Relaxed structures from a DFT study of these cases:
- an O vacancy with added NH near the interface of orthorhombic Hf0.5Zr0.5O2(100) on amorphous Al2O3
- an O vacancy near the interface of orthorhombic Hf0.5Zr0.5O2(100) on amorphous Al2O3

They can include metastable forms and reference structures, such as a clean host or a free molecule. Learned potentials proposed many of the starting structures, and made any amorphous part.

A periodic cell (Al54HHf25NO180Zr25, charge +2), relaxed in r2SCAN:
286
Lattice="11.3069 0 0 0.0483 11.343 0 0 0 24.4208" pbc="T T T"
O 7.111 3.959 0.04
O 6.189 1.594 0.073
O 8.629 6.108 0.141
O 3.633 8.183 0.109
O 7.57 8.665 0.074
O 4.507 10.771 0.101
O 1.383 3.409 0.153
O 4.696 4.482 0.202
O 10.087 10.08 0.368
O 8.974 2.168 0.481
O 11.134 6.459 0.493
O 1.822 10.995 0.518
Zr 6.42 11.11 0.945
Zr 4.147 6.383 1.042
Zr 1.904 1.653 1.133
Zr 8.862 4.246 1.139
Zr 11.097 8.32 1.248
Hf 5.531 3.044 1.44
Hf 1.072 5.069 1.401
Hf 9.867 0.613 1.532
Hf 7.549 7.207 1.483
Hf 3.248 9.733 1.455
O 3.782 1.815 1.793
O 8.169 10.934 1.958
O 10.648 4.047 2.068
O 1.547 8.611 2.073
O 5.924 6.161 2.206
O 9.424 7.915 2.404
O 0.399 1.131 2.484
O 2.783 5.638 2.518
O 5.078 10.214 2.474
O 7.297 3.406 2.551
O 6.061 1.209 2.682
O 3.857 7.994 2.724
O 1.623 3.385 2.767
O 8.36 5.665 2.776
O 10.568 10.256 2.849
O 0.358 6.426 3.074
O 7.075 8.535 3.083
O 2.633 10.94 3.12
O 9.379 1.756 3.202
O 4.86 3.932 3.205
Zr 4.336 0.642 3.707
Zr 8.783 9.656 3.689
Zr 11.132 2.885 3.766
Zr 6.574 5.125 3.845
Zr 2.104 7.43 3.775
Hf 7.544 1.841 4.056
Hf 3.055 4.079 4.094
Hf 9.866 6.366 4.051
Hf 5.311 8.657 4.071
Hf 0.791 10.889 4.085
O 3.153 2.017 4.622
O 0.929 8.856 4.648
O 7.691 11.113 4.614
O 9.983 4.333 4.653
O 5.418 6.611 4.685
O 0.126 1.269 5.125
O 2.39 5.817 5.121
O 9.193 8.086 5.066
O 4.661 10.389 5.122
O 6.914 3.525 5.178
O 5.776 1.302 5.352
O 1.281 3.547 5.393
O 8.064 5.827 5.359
O 3.528 8.127 5.382
O 10.338 10.364 5.427
O 8.822 2.015 5.819
O 4.316 4.284 5.835
O 11.111 6.56 5.798
O 6.601 8.852 5.788
O 2.06 11.074 5.841
Zr 1.923 1.78 6.392
Zr 8.723 4.078 6.386
Zr 4.195 6.36 6.386
Zr 10.98 8.625 6.382
Zr 6.478 10.901 6.365
Hf 9.955 0.605 6.711
Hf 5.461 2.863 6.719
Hf 0.947 5.139 6.7
Hf 7.733 7.415 6.674
Hf 3.232 9.696 6.734
O 6.043 6.255 7.246
O 3.759 1.691 7.294
O 10.558 3.997 7.306
O 1.504 8.592 7.313
O 8.285 10.813 7.296
O 0.426 1.095 7.742
O 2.707 5.654 7.717
O 9.481 7.937 7.715
O 7.223 3.402 7.759
O 5.021 10.192 7.807
O 6.119 1.144 8.022
O 1.591 3.376 8.039
O 8.419 5.651 7.954
O 3.875 7.948 8.012
O 10.604 10.19 8.053
O 0.362 6.296 8.443
O 7.116 8.499 8.441
O 9.369 1.778 8.47
O 4.859 3.969 8.484
O 2.654 10.787 8.527
Zr 4.362 0.571 9.036
Zr 11.081 2.858 9.027
Zr 6.566 5.157 8.977
Zr 2.091 7.385 8.997
Zr 8.779 9.711 9.059
Hf 3.061 4.004 9.348
Hf 9.853 6.379 9.272
Hf 0.784 10.795 9.302
Hf 7.558 1.878 9.376
Hf 5.336 8.589 9.392
O 3.178 1.965 9.936
O 5.354 6.552 9.869
O 10.093 4.389 10.02
O 0.884 8.788 9.957
O 7.714 11.214 9.961
O 0.144 1.176 10.317
O 2.405 5.723 10.252
O 9.265 8.085 10.318
O 6.947 3.588 10.367
O 8.031 5.86 10.462
O 4.69 10.327 10.541
O 5.72 1.343 10.712
O 1.279 3.458 10.707
O 3.457 8.055 10.695
O 10.298 10.403 10.695
O 6.802 8.959 10.97
O 8.886 2.089 11.121
O 4.312 4.248 11.243
O 11.036 6.621 11.206
O 2.036 10.901 11.231
Zr 1.876 1.558 11.524
Zr 8.586 4.177 11.628
Zr 10.991 8.688 11.642
Zr 3.994 6.261 11.659
Zr 6.524 10.901 11.7
Hf 7.777 7.378 11.78
Hf 0.711 5.023 11.852
Hf 10 0.716 12.055
Hf 3.334 9.551 12.111
Hf 5.328 2.741 12.204
O 5.83 6.969 12.36
O 10.393 4.128 12.699
O 2.184 6 12.729
O 8.424 10.925 12.672
O 3.406 1.971 12.768
O 0.387 1.615 12.936
O 1.38 8.604 12.86
O 7.098 3.344 12.971
O 8.161 5.713 13.019
O 9.374 8.029 12.981
O 6.026 0.893 13.235
O 5.204 9.692 13.199
O 10.831 10.313 13.361
O 3.689 7.69 13.51
N 8.138 8.448 13.735
O 9.441 1.95 13.911
O 1.342 3.882 13.868
Al 5.438 7.779 13.88
O 2.851 10.447 13.907
Al 10.96 2.966 13.959
O 4.417 3.841 14.082
Al 1.997 7.142 14.14
Al 9.147 10.001 14.096
Al 2.891 2.946 14.157
Al 1.159 9.921 14.252
Al 7.944 2.717 14.359
H 8.228 7.897 14.599
Al 7.678 5.677 14.699
Al 6.474 0.353 14.85
O 5.928 6.116 14.773
O 0.282 6.377 14.783
Al 4.271 9.994 14.962
Al 4.486 5.164 15.205
O 7.972 10.698 15.284
O 8.148 4.135 15.397
O 2.777 5.791 15.352
O 1.555 8.45 15.371
O 5.481 8.593 15.435
O 6.987 1.861 15.503
Al 1.016 4.87 15.457
O 2.356 2.277 15.606
O 10.833 3.805 15.635
O 10.163 9.092 15.588
O 8.763 6.655 15.733
O 0.833 11.061 15.665
Al 10.432 7.308 15.767
O 5.131 11.329 15.8
Al 1.692 1.019 16.513
O 3.335 9.9 16.487
Al 9.382 3.958 16.68
Al 11.141 10.082 16.717
O 4.474 4.857 16.951
Al 6.144 8.172 17.019
Al 2.298 8.648 16.979
Al 8.301 10.304 16.983
Al 7.325 1.97 17.205
O 9.077 2.317 17.296
O 1.262 5.117 17.266
O 7.877 8.64 17.348
Al 2.972 5.628 17.511
O 6.601 6.474 17.454
O 9.874 10.934 17.543
Al 4.382 11.006 17.479
O 10.462 7.064 17.598
Al 8.453 6.838 17.67
O 7.327 0.273 17.753
O 2.813 0.627 17.826
O 0.5 1.425 17.773
O 3.137 7.358 17.782
O 6.46 3.209 17.927
Al 5.949 4.843 17.928
O 0.855 9.246 17.887
O 5.352 9.422 17.929
O 8.947 5.072 17.99
Al 10.142 1.248 18.228
Al 0.238 5.879 18.491
O 5.079 0.301 18.997
Al 1.682 1.09 19.177
O 3.143 5.368 19.339
O 1.178 7.021 19.441
Al 0.315 8.534 19.449
Al 6.91 0.102 19.465
Al 5.02 9.238 19.62
O 1.691 2.855 19.744
O 10.856 4.771 19.693
O 5.908 4.964 19.682
O 8.076 6.828 19.662
O 10.212 2.107 19.798
Al 3.122 7.228 19.791
O 3.238 9.204 19.838
O 5.038 7.498 19.872
Al 9.051 5.113 19.962
O 0.569 11.129 19.973
O 8.765 0.153 20.054
O 9.971 8.85 20.065
O 4.473 2.852 20.303
O 8.14 3.68 20.313
Al 3.07 3.883 20.259
Al 6.369 6.489 20.33
Al 4.493 1.101 20.447
O 6.807 1.626 20.359
Al 0.095 3.241 20.393
O 6.434 10.021 20.357
O 2.801 0.57 20.506
Al 6.292 3.385 20.465
Al 8.601 1.958 20.653
Al 10.248 10.605 20.652
Al 2.14 10.28 20.803
Al 8.998 7.696 21.148
O 0.96 8.942 21.078
O 9.344 5.972 21.553
O 3.081 7.167 21.797
O 2.541 4.29 21.941
O 5.035 0.318 21.971
O 7.803 8.714 21.996
O 0.217 2.786 22.102
O 6.495 6.262 22.058
Al 6.349 10.315 22.108
O 6.238 3.526 22.271
O 8.739 2.053 22.409
O 0.501 6.332 22.425
O 2.855 10.115 22.443
O 10.32 10.55 22.394
Al 0.33 8.086 22.467
O 5.345 8.895 22.547
Al 2.164 5.893 22.643
Al 3.646 8.555 22.808
Al 1.793 2.983 22.91
O 9.91 7.977 22.867
Al 3.688 0.171 23.13
Al 6.644 7.778 23.091
Al 10.075 5.984 23.293
O 2.742 1.61 23.383
Al 7.287 2.492 23.388
Al 10.19 2.466 23.413
Al 6.067 4.988 23.391
Al 8.869 9.587 23.397
O 7.458 10.873 23.387
O 10.043 4.216 23.773
Al 0.266 10.678 23.826
O 0.841 8.941 23.868
O 11.15 1.098 24.216
O 5.921 6.687 24.302
O 2.423 5.84 24.371

A periodic cell (Al54HHf25NO180Zr25), relaxed in r2SCAN:
286
Lattice="11.3069 0 0 0.0483 11.343 0 0 0 24.4208" pbc="T T T"
O 7.124 3.963 -0.001
O 6.199 1.605 0.059
O 1.387 3.418 0.136
O 8.627 6.13 0.143
O 3.635 8.184 0.128
O 7.538 8.7 0.121
O 4.502 10.771 0.089
O 4.703 4.489 0.209
O 10.102 10.081 0.382
O 9.028 2.19 0.516
O 11.14 6.458 0.486
O 1.836 10.997 0.518
Zr 6.435 11.115 0.945
Zr 1.916 1.666 1.129
Zr 8.868 4.254 1.135
Zr 4.155 6.388 1.065
Zr 11.115 8.316 1.246
Hf 5.546 3.046 1.444
Hf 1.077 5.073 1.413
Hf 9.889 0.62 1.549
Hf 7.562 7.219 1.51
Hf 3.267 9.743 1.473
O 3.795 1.823 1.783
O 8.18 10.951 1.959
O 10.657 4.052 2.06
O 1.565 8.608 2.066
O 5.939 6.169 2.219
O 9.446 7.922 2.412
O 0.426 1.137 2.488
O 7.314 3.413 2.537
O 2.797 5.642 2.522
O 5.104 10.217 2.469
O 6.072 1.22 2.683
O 3.877 8 2.734
O 1.638 3.396 2.762
O 8.375 5.67 2.785
O 10.585 10.268 2.858
O 0.373 6.427 3.071
O 7.102 8.539 3.108
O 2.656 10.939 3.125
O 9.401 1.759 3.217
O 4.877 3.94 3.201
Zr 4.361 0.642 3.726
Zr 8.814 9.661 3.717
Zr 11.152 2.892 3.779
Zr 2.123 7.433 3.793
Zr 6.594 5.128 3.865
Hf 7.564 1.84 4.069
Hf 3.075 4.084 4.109
Hf 9.885 6.367 4.072
Hf 5.336 8.654 4.094
Hf 0.813 10.895 4.1
O 3.173 2.019 4.612
O 10.002 4.335 4.649
O 0.943 8.858 4.643
O 7.712 11.115 4.617
O 5.443 6.611 4.692
O 0.145 1.275 5.123
O 2.41 5.821 5.121
O 9.214 8.091 5.088
O 4.689 10.39 5.122
O 6.938 3.527 5.174
O 5.801 1.303 5.361
O 1.309 3.548 5.393
O 8.094 5.83 5.378
O 3.558 8.124 5.378
O 10.358 10.367 5.426
O 8.835 2.014 5.824
O 4.346 4.284 5.832
O 11.129 6.56 5.798
O 6.623 8.846 5.811
O 2.088 11.075 5.833
Zr 1.947 1.784 6.408
Zr 8.742 4.079 6.418
Zr 4.225 6.361 6.416
Zr 11.001 8.626 6.406
Zr 6.503 10.903 6.399
Hf 9.972 0.607 6.726
Hf 5.492 2.87 6.747
Hf 0.957 5.138 6.725
Hf 7.757 7.412 6.722
Hf 3.261 9.69 6.746
O 3.785 1.702 7.29
O 10.58 3.965 7.287
O 6.08 6.243 7.251
O 1.536 8.571 7.283
O 8.311 10.81 7.309
O 0.45 1.097 7.728
O 2.726 5.65 7.708
O 7.258 3.401 7.761
O 9.516 7.941 7.767
O 5.05 10.19 7.805
O 6.144 1.142 8.032
O 1.609 3.377 8.042
O 8.449 5.66 7.996
O 3.9 7.944 7.999
O 10.643 10.191 8.027
O 0.358 6.277 8.438
O 9.389 1.751 8.485
O 4.892 3.962 8.489
O 7.158 8.491 8.473
O 2.682 10.791 8.495
Zr 6.63 5.146 9.033
Zr 2.106 7.374 9.007
Zr 4.385 0.568 9.056
Zr 11.102 2.855 9.054
Zr 8.844 9.699 9.094
Hf 0.821 10.809 9.293
Hf 7.598 1.832 9.428
Hf 3.093 3.978 9.368
Hf 9.867 6.393 9.372
Hf 5.38 8.559 9.419
O 5.356 6.52 9.827
O 3.164 1.937 9.929
O 0.904 8.801 9.895
O 10.069 4.359 9.997
O 7.684 11.142 9.98
O 2.416 5.705 10.237
O 0.17 1.176 10.291
O 7.011 3.566 10.35
O 9.277 8.111 10.436
O 4.72 10.312 10.523
O 8.056 5.874 10.574
O 3.496 8.046 10.643
O 10.271 10.447 10.636
O 5.719 1.327 10.714
O 1.297 3.45 10.711
O 11.134 6.613 11.145
O 6.739 8.856 11.063
O 8.865 1.988 11.176
O 4.333 4.204 11.213
O 2.071 10.886 11.178
Zr 1.828 1.526 11.539
Zr 4.09 6.257 11.632
Zr 11.033 8.76 11.646
Zr 8.615 4.152 11.685
Zr 6.493 10.839 11.724
Hf 0.796 5.057 11.837
Hf 7.85 7.394 12.061
Hf 3.376 9.516 12.103
Hf 9.959 0.593 12.2
Hf 5.303 2.718 12.214
O 5.89 6.762 12.365
O 10.49 4.135 12.641
O 3.395 1.923 12.731
O 8.409 10.625 12.747
O 2.339 5.855 12.753
O 1.479 8.52 12.787
O 0.32 1.636 12.944
O 7.04 3.401 12.955
O 8.353 5.642 13.135
O 9.724 8.049 13.133
O 11.103 10.362 13.104
O 6.098 0.914 13.226
O 5.175 9.802 13.221
O 3.782 7.686 13.339
O 9.346 2.087 13.939
Al 5.57 7.751 13.946
O 2.826 10.467 13.866
Al 10.927 3.007 13.965
O 1.366 3.783 14.024
Al 2.104 7.146 14.021
O 4.401 3.706 14.125
N 7.428 8.005 14.106
Al 8.624 9.44 14.128
Al 2.883 2.8 14.192
Al 1.171 9.902 14.175
Al 7.845 2.883 14.413
O 0.341 6.384 14.481
Al 7.617 6.049 14.736
O 5.794 6.064 14.839
Al 10.188 7.337 14.76
Al 6.428 0.388 14.856
Al 4.176 10.031 14.964
Al 4.437 5.06 15.195
O 1.645 8.421 15.274
O 7.806 10.61 15.3
Al 0.97 4.967 15.407
O 2.762 5.772 15.366
O 10.066 9.045 15.403
O 2.515 1.896 15.537
O 6.962 1.889 15.538
O 7.918 4.31 15.455
O 4.953 8.484 15.478
O 10.744 3.973 15.593
O 0.756 10.96 15.624
O 5.107 11.315 15.823
O 9.043 6.522 15.885
H 7.776 8.43 16.358
Al 1.784 0.756 16.522
O 3.151 10.101 16.525
Al 9.278 4.225 16.591
Al 10.996 9.987 16.588
Al 2.237 8.687 16.907
O 4.445 4.816 16.971
Al 8.226 10.455 16.986
Al 5.206 7.852 17.094
Al 7.346 2.083 17.221
O 9.085 2.481 17.215
O 1.204 5.258 17.243
O 8.076 8.687 17.262
O 9.84 11.015 17.438
Al 2.956 5.664 17.459
O 6.476 6.585 17.461
O 3.396 7.426 17.528
Al 4.382 11.037 17.499
O 0.569 1.387 17.712
O 7.315 0.388 17.819
Al 8.557 6.913 17.801
O 0.728 9.171 17.785
O 2.886 0.699 17.939
Al 5.958 4.886 17.913
O 5.318 9.414 17.888
Al 10.19 1.373 18.048
O 6.433 3.226 18.053
O 8.834 5.12 18.072
O 10.36 7.121 18.373
Al 0.297 5.873 18.635
O 5.074 0.181 19.096
Al 1.686 1.117 19.191
O 3.152 5.413 19.304
Al 0.091 8.373 19.317
O 1.368 7.086 19.353
Al 6.943 0.119 19.541
Al 5.011 9.358 19.607
O 10.186 2.096 19.706
O 1.677 2.88 19.733
O 5.879 5.02 19.679
O 7.976 6.933 19.701
O 10.872 4.74 19.761
O 3.22 9.229 19.827
Al 3.121 7.284 19.926
O 4.993 7.571 19.854
Al 9.054 5.147 19.965
O 0.569 11.192 19.993
O 9.866 8.96 20.122
O 8.724 0.165 20.164
Al 3.062 3.914 20.227
O 4.449 2.856 20.269
O 8.147 3.705 20.334
Al 6.317 6.547 20.332
O 6.785 1.656 20.386
Al 0.07 3.187 20.391
Al 6.282 3.414 20.392
O 6.491 9.986 20.366
Al 4.466 1.105 20.471
O 2.777 0.585 20.563
Al 8.597 1.975 20.648
Al 10.261 10.648 20.669
Al 2.065 10.268 20.764
O 0.874 8.905 20.971
Al 8.934 7.755 21.137
O 9.325 6.034 21.535
O 3.076 7.176 21.831
O 2.517 4.307 21.922
O 5.036 0.294 21.972
O 0.203 2.744 22.096
O 6.441 6.301 22.061
O 7.774 8.741 22.064
Al 6.373 10.293 22.118
O 6.191 3.563 22.228
O 8.724 2.079 22.417
O 0.486 6.366 22.406
Al 0.292 8.128 22.425
O 2.806 10.101 22.422
O 10.355 10.572 22.416
O 5.323 8.905 22.564
Al 2.135 5.899 22.662
Al 3.626 8.576 22.839
Al 1.786 2.976 22.893
O 9.889 8 22.892
Al 3.664 0.152 23.111
Al 6.619 7.794 23.128
Al 7.225 2.518 23.319
Al 10.062 6.014 23.287
O 2.749 1.614 23.375
Al 10.179 2.472 23.433
Al 6.053 5.005 23.382
Al 8.873 9.6 23.428
O 7.468 10.891 23.4
O 10.042 4.237 23.748
O 0.847 8.938 23.844
Al 0.282 10.685 23.834
O 11.167 1.104 24.227
O 5.924 6.689 24.323
O 2.426 5.847 24.378

A periodic cell (Al54HHf25NO180Zr25, charge +2), relaxed in HSE06:
286
Lattice="11.3069 0 0 0.0483 11.343 0 0 0 24.4208" pbc="T T T"
O 6.194 1.582 0.094
O 7.099 3.953 0.068
O 3.614 8.166 0.114
O 7.538 8.662 0.093
O 4.472 10.77 0.081
O 1.384 3.375 0.173
O 4.693 4.486 0.223
O 8.623 6.093 0.17
O 10.066 10.064 0.384
O 8.941 2.171 0.467
O 11.126 6.448 0.513
O 1.786 10.977 0.521
Zr 6.398 11.093 0.917
Zr 4.135 6.371 1.04
Zr 1.899 1.616 1.126
Zr 8.856 4.243 1.14
Zr 11.088 8.305 1.216
Hf 1.068 5.052 1.404
Hf 3.229 9.726 1.444
Hf 9.85 0.611 1.533
Hf 5.525 3.031 1.451
Hf 7.537 7.206 1.489
O 3.764 1.82 1.808
O 8.137 10.95 1.959
O 10.634 4.046 2.072
O 1.512 8.617 2.076
O 5.898 6.209 2.243
O 9.432 7.924 2.42
O 0.392 1.145 2.483
O 2.776 5.649 2.518
O 5.064 10.216 2.455
O 7.285 3.418 2.561
O 6.039 1.216 2.699
O 3.825 8.01 2.744
O 1.607 3.402 2.784
O 8.343 5.671 2.788
O 10.533 10.295 2.867
O 0.358 6.423 3.092
O 7.079 8.551 3.094
O 2.626 10.961 3.101
O 9.374 1.782 3.19
O 4.861 3.959 3.202
Zr 4.322 0.643 3.695
Zr 8.764 9.665 3.677
Zr 11.122 2.897 3.754
Zr 6.564 5.138 3.84
Zr 2.082 7.435 3.771
Hf 7.538 1.853 4.049
Hf 3.052 4.093 4.089
Hf 9.857 6.392 4.051
Hf 5.304 8.656 4.068
Hf 0.782 10.903 4.076
O 3.176 2.037 4.628
O 7.719 11.128 4.631
O 9.994 4.36 4.653
O 5.441 6.627 4.722
O 0.947 8.876 4.665
O 0.136 1.29 5.112
O 2.396 5.836 5.119
O 9.198 8.121 5.091
O 4.673 10.398 5.105
O 6.92 3.546 5.171
O 5.79 1.309 5.364
O 1.292 3.56 5.393
O 8.063 5.854 5.37
O 3.542 8.128 5.404
O 10.37 10.381 5.442
O 8.836 2.053 5.802
O 4.337 4.326 5.828
O 11.11 6.6 5.8
O 6.611 8.879 5.798
O 2.086 11.11 5.817
Zr 1.92 1.799 6.37
Zr 8.736 4.101 6.358
Zr 4.208 6.371 6.39
Zr 10.983 8.646 6.381
Zr 6.496 10.91 6.355
Hf 9.956 0.63 6.698
Hf 5.471 2.888 6.701
Hf 0.946 5.165 6.681
Hf 7.746 7.449 6.698
Hf 3.228 9.718 6.714
O 3.747 1.785 7.297
O 10.556 4.027 7.281
O 6.043 6.331 7.309
O 1.51 8.622 7.322
O 8.289 10.854 7.316
O 0.426 1.127 7.719
O 7.235 3.439 7.737
O 2.704 5.68 7.704
O 9.499 7.976 7.773
O 5.016 10.23 7.778
O 6.106 1.187 8.023
O 1.565 3.412 8.033
O 8.444 5.69 7.95
O 10.609 10.221 8.049
O 3.879 7.953 8.06
O 9.374 1.814 8.447
O 0.379 6.329 8.43
O 4.887 4.064 8.476
O 7.148 8.58 8.468
O 2.658 10.848 8.479
Zr 6.65 5.154 8.947
Zr 4.348 0.624 9.004
Zr 11.05 2.912 9.002
Zr 2.074 7.421 8.989
Zr 8.809 9.747 9.073
Hf 3.062 4.014 9.287
Hf 9.884 6.417 9.315
Hf 0.793 10.857 9.276
Hf 7.57 1.892 9.367
Hf 5.335 8.692 9.377
O 3.17 2.015 9.906
O 10.069 4.409 9.966
O 5.651 6.661 10.05
O 0.932 8.842 9.96
O 7.728 11.235 9.968
O 2.495 5.759 10.229
O 0.147 1.248 10.283
O 7.015 3.624 10.331
O 8.11 5.853 10.461
O 9.239 8.11 10.459
O 4.675 10.413 10.454
O 5.722 1.394 10.716
O 1.309 3.565 10.735
O 3.541 8.094 10.724
O 10.331 10.429 10.668
O 6.701 9.023 11.016
O 8.918 2.145 11.088
O 11.203 6.647 11.136
O 4.375 4.259 11.219
O 2.039 10.997 11.161
Zr 1.855 1.646 11.483
Zr 4.099 6.232 11.514
Zr 8.631 4.191 11.635
Zr 11.018 8.704 11.62
Hf 7.497 7.32 11.681
Zr 6.471 10.969 11.709
Hf 0.877 5.125 11.95
Hf 9.998 0.754 12.021
Hf 3.301 9.679 12.076
Hf 5.338 2.736 12.255
O 5.662 7.053 12.593
O 3.392 1.964 12.723
O 10.454 4.238 12.654
O 8.398 11.03 12.656
O 2.468 6.138 12.771
O 1.409 8.627 12.849
O 0.385 1.661 12.897
O 7.124 3.389 12.954
O 8.038 5.79 13.017
O 5.083 9.974 13.083
O 6.074 0.99 13.244
O 9.841 7.737 13.28
O 10.816 10.333 13.297
N 8.551 8.405 13.364
O 9.454 2.014 13.831
O 1.405 3.915 13.796
Al 10.971 3.024 13.899
O 2.748 10.555 13.864
Al 9.141 10.085 14.043
Al 2.867 2.869 14.144
O 4.432 3.688 14.146
O 3.666 8.073 14.099
Al 2.049 7.22 14.2
Al 5.307 7.48 14.229
H 8.126 8.029 14.217
Al 1.121 9.964 14.239
Al 7.932 2.687 14.335
O 0.39 6.324 14.585
Al 6.418 0.316 14.846
Al 7.707 5.651 14.751
Al 4.187 9.873 14.838
O 5.884 5.914 14.899
Al 10.34 7.404 15.009
O 7.922 10.636 15.228
Al 4.447 4.949 15.323
O 8.205 4.1 15.37
O 2.795 5.704 15.394
O 1.343 8.466 15.405
O 5.86 8.597 15.385
O 7.018 1.804 15.493
Al 1.056 4.869 15.457
O 10.077 9.135 15.525
O 2.262 2.295 15.6
O 10.875 3.818 15.566
O 8.88 6.649 15.692
O 0.786 11.056 15.665
O 5.056 11.242 15.724
O 3.352 9.745 16.423
Al 1.651 1 16.505
Al 9.444 3.931 16.659
Al 11.144 9.984 16.686
Al 8.354 10.275 16.93
Al 6.293 8.158 17.036
Al 2.235 8.596 16.995
O 4.45 4.792 17.061
Al 7.387 1.947 17.186
O 9.139 2.283 17.258
O 1.195 5.149 17.275
O 6.709 6.441 17.442
O 7.979 8.632 17.415
Al 4.368 10.907 17.41
O 9.91 10.906 17.506
Al 2.934 5.587 17.581
O 7.371 0.243 17.715
Al 8.609 6.857 17.743
O 2.79 0.526 17.765
O 0.516 1.439 17.786
O 6.554 3.243 17.828
O 3.093 7.31 17.778
Al 5.994 4.843 17.942
O 0.821 9.202 17.915
O 5.367 9.345 17.901
O 9.096 5.061 17.964
Al 10.165 1.198 18.234
O 10.402 7.159 18.196
Al 0.217 5.812 18.611
O 5.091 0.268 18.91
Al 1.694 1.04 19.162
Al 0.093 8.309 19.34
Al 6.918 0.056 19.422
O 3.13 5.313 19.375
O 1.227 6.948 19.511
Al 5.01 9.167 19.593
O 5.899 4.905 19.694
O 8.034 6.758 19.714
O 10.192 2.076 19.792
O 1.706 2.792 19.779
O 10.867 4.697 19.807
Al 3.072 7.202 19.81
O 3.238 9.147 19.831
O 5.019 7.436 19.875
Al 9.068 5.085 20.006
O 0.555 11.176 19.995
O 8.763 0.125 20.051
O 9.867 8.858 20.149
O 6.797 1.594 20.315
O 4.475 2.798 20.329
O 8.13 3.656 20.318
Al 3.071 3.834 20.291
O 6.402 9.993 20.333
O 2.829 0.484 20.447
Al 4.509 1.036 20.387
Al 0.101 3.15 20.419
Al 6.341 6.43 20.356
Al 6.288 3.347 20.506
Al 8.59 1.921 20.642
Al 2.084 10.21 20.736
Al 10.263 10.566 20.661
O 0.855 8.915 20.985
Al 8.934 7.675 21.167
O 9.324 5.964 21.59
O 3.051 7.149 21.818
O 5.022 0.277 21.942
O 2.518 4.268 21.963
O 7.749 8.697 22.023
O 0.21 2.736 22.132
O 6.448 6.237 22.089
Al 6.331 10.273 22.087
O 6.249 3.497 22.304
O 8.732 2.035 22.404
Al 0.278 8.101 22.42
O 2.798 10.083 22.409
O 10.298 10.54 22.413
O 0.471 6.344 22.452
Al 2.128 5.882 22.649
O 5.307 8.875 22.558
Al 3.606 8.541 22.804
Al 1.783 2.957 22.926
O 9.869 7.969 22.902
Al 3.658 0.134 23.075
Al 6.601 7.766 23.11
Al 10.067 5.984 23.305
O 2.72 1.573 23.387
Al 7.314 2.476 23.424
Al 10.177 2.455 23.413
Al 6.06 4.967 23.41
Al 8.844 9.57 23.401
O 7.419 10.849 23.391
O 10.034 4.207 23.788
O 0.807 8.927 23.846
Al 0.232 10.666 23.822
O 11.118 1.083 24.239
O 5.921 6.674 24.337
O 2.414 5.816 24.378
